{"compound": "Ca3NiRhO6", "space_group": "R-3c", "method": "PBE+U", "magnetic moment [μB/atom]": 0.09}